Simulation summary

CoSi (#198), one B atom captured by the Co monovacancy, 3 Co and 4 Si around the boron atom; r2SCAN meta-GGA; closest B-Co contact 1.99 Å; closest B-Si contact 2.06 Å; d(B–V_Co) with the vacancy at the nearest ideal Co site 0.89 Å